Calculations on an O atom (bonded to 1 In and 2 Ga; to 2 In and 1 Ga without the defect; 2.90 Å from the defect) at an O vacancy holding one H (charge +1; as H on metal; the missing O was bonded to 1 Ga and 2 Zn; nearest metals Ga at 1.5 Å, Zn at 2.0 Å, Zn at 2.6 Å, Ga at 2.9 Å and Ga at 2.9 Å) in melt-quenched amorphous InGaZnO4 (quench rate 3 K/ps) with LAK on r²SCAN geometries (remark: such values missed their lab check; a learned potential made the glass; includes a lasting rearrangement of the glass; the sign means little, as η is near 1) yield a quadrupole coupling C_Q of ¹⁷O of -3.82 MHz.
Calculations on an O atom (bonded to 2 In and 2 Zn; 2.56 Å from the defect) at interstitial H (charge -1; as H on metal; nearest metals In at 1.9 Å, In at 1.9 Å, Ga at 2.7 Å, Zn at 3.0 Å and Zn at 3.0 Å) in amorphous In-Ga-Zn oxide (In:Ga:Zn = 3:1:1) with HSE06 on r²SCAN geometries (remark: such values missed their lab check; a learned potential made the glass; usually not the lowest form at this charge; includes a lasting rearrangement of the glass) yield a quadrupole coupling C_Q of ¹⁷O of -2.24 MHz.
Calculations on an O atom (bonded to 2 In and 1 Ga; 3.88 Å from the defect) at an O vacancy holding one H (charge -1; as H on metal; the missing O was bonded to 1 In, 1 Ga and 1 Zn; nearest metals Ga at 1.4 Å, In at 1.8 Å, Zn at 2.2 Å, In at 3.2 Å and Zn at 3.3 Å) in a-In–Ga–Zn–O with cation ratio In:Ga:Zn = 4:2:3 with LAK on r²SCAN geometries (remark: such values missed their lab check; a learned potential made the glass; it may ionize in a larger cell; metals trap two of the electrons, and in HSE06 such forms are almost never as stable as charge +1; the sign means little, as η is near 1) yield a quadrupole coupling C_Q of ¹⁷O of -3.64 MHz.
Calculations on an O atom (bonded to 1 In, 1 Ga and 2 Zn; 2.61 Å from the defect) at an O vacancy holding one H (charge +1; as H on metal; the missing O was bonded to 1 In, 2 Ga and 1 Zn; nearest metals Ga at 1.8 Å, Zn at 1.9 Å, In at 2.6 Å, Ga at 2.9 Å and Ga at 3.3 Å) in a-In–Ga–Zn–O with cation ratio In:Ga:Zn = 1:3:6 with DFT (r2SCAN) (remark: such values missed their lab check; a learned potential made the glass; includes a lasting rearrangement of the glass) yield a quadrupole coupling C_Q of ¹⁷O of 5.14 MHz and a field-gradient asymmetry η of 0.46.
Calculations on an O atom (bonded to 2 In and 1 Ga; 2.64 Å from the defect) at an O vacancy (charge 0; the missing O was bonded to 3 In and 1 Zn; nearest metals In at 1.8 Å, In at 2.0 Å, Zn at 2.1 Å, In at 2.6 Å and Ga at 3.3 Å) in a-In–Ga–Zn–O with cation ratio In:Ga:Zn = 2:1:1 with LAK on r²SCAN geometries (remark: such values missed their lab check; a learned potential made the glass) yield a quadrupole coupling C_Q of ¹⁷O of 6.18 MHz.
With DFT (r2SCAN), we obtain for an O atom (bonded to 1 In and 2 Zn; 3.20 Å from the defect) at interstitial H (charge -1; as a hydroxyl; nearest metals Zn at 2.4 Å, Ga at 2.5 Å, Zn at 2.6 Å, In at 2.8 Å and In at 3.0 Å) in a-In–Ga–Zn–O with cation ratio In:Ga:Zn = 5:1:6 (remark: such values missed their lab check; a learned potential made the glass; it may ionize in a larger cell; metals trap two of the electrons, and in HSE06 such forms are almost never as stable as charge +1) a quadrupole coupling C_Q of ¹⁷O of 4.31 MHz and a field-gradient asymmetry η of 0.43.
With HSE06 on r²SCAN geometries, we obtain for an O atom (bonded to 2 In and 2 Zn; 2.95 Å from the defect) at interstitial H (charge +1; as a hydroxyl; nearest metals Zn at 2.5 Å, Zn at 2.6 Å, Ga at 2.7 Å, In at 2.7 Å and In at 2.9 Å) in amorphous In-Ga-Zn oxide (In:Ga:Zn = 2:2:1) (remark: such values missed their lab check; a learned potential made the glass) a quadrupole coupling C_Q of ¹⁷O of -2.96 MHz.
With LAK on r²SCAN geometries, we obtain for an O atom (bonded to 3 In and 1 Zn; 3.51 Å from the defect) at an O vacancy (charge 0; the missing O was bonded to 1 In and 3 Zn; nearest metals Zn at 1.6 Å, Zn at 1.7 Å, In at 2.2 Å, Zn at 2.6 Å and Zn at 3.1 Å) in amorphous In-Zn-O with In:Zn = 1:5 (remark: such values missed their lab check; a learned potential made the glass) a quadrupole coupling C_Q of ¹⁷O of 2.99 MHz.
Calculations on an O atom (bonded to 1 In and 3 Ga; to 2 In and 2 Ga without the defect; 2.14 Å from the defect) at an O vacancy (charge +2; the missing O was bonded to 1 In and 2 Ga; nearest metals In at 1.8 Å, Ga at 1.9 Å, Ga at 2.2 Å, Ga at 3.5 Å and Zn at 3.7 Å) in a-In–Ga–Zn–O with cation ratio In:Ga:Zn = 1:2:1 with DFT (r2SCAN) (remark: such values missed their lab check; a learned potential made the glass; includes a lasting rearrangement of the glass) yield a quadrupole coupling C_Q of ¹⁷O of 3.08 MHz and a field-gradient asymmetry η of 0.66.
Calculations on an O atom (bonded to 2 In and 2 Ga at 1.91 to 2.18 Å) in a-In–Ga–Zn–O with cation ratio In:Ga:Zn = 1:3:2 (defect-free, quenched sample 5) with r²SCAN with semicore states (remark: such values missed their lab check; a learned potential made the glass) yield a quadrupole coupling C_Q of ¹⁷O of -0.73 MHz.
With DFT (r2SCAN), we obtain for an O atom (bonded to 3 In; 3.18 Å from the defect) at interstitial H (charge -1; as a hydroxyl; nearest metals Zn at 2.5 Å, In at 2.6 Å, In at 2.6 Å, In at 3.0 Å and In at 3.3 Å) in a-In–Ga–Zn–O with cation ratio In:Ga:Zn = 10:1:1 (remark: such values missed their lab check; a learned potential made the glass; it may ionize in a larger cell; metals trap two of the electrons, and in HSE06 such forms are almost never as stable as charge +1) a quadrupole coupling C_Q of ¹⁷O of 5.28 MHz and a field-gradient asymmetry η of 0.14.
Calculations on an O atom (bonded to 2 In and 2 Zn; 2.63 Å from the defect) at an O vacancy (charge 0; the missing O was bonded to 2 Ga and 1 Zn; nearest metals Ga at 1.4 Å, Ga at 1.4 Å, Zn at 2.1 Å, In at 3.1 Å and Zn at 3.2 Å) in a-In–Ga–Zn–O with cation ratio In:Ga:Zn = 1:1:2 with HSE06 on r²SCAN geometries (remark: such values missed their lab check; a learned potential made the glass) yield a quadrupole coupling C_Q of ¹⁷O of 2.07 MHz.
Calculations on an O atom (bonded to 3 In and 1 Zn at 1.93 to 2.21 Å) in a-In–Ga–Zn–O with cation ratio In:Ga:Zn = 3:1:2 (defect-free, quenched sample 3) with LAK on r²SCAN geometries (remark: such values missed their lab check; a learned potential made the glass) yield a quadrupole coupling C_Q of ¹⁷O of 2.25 MHz.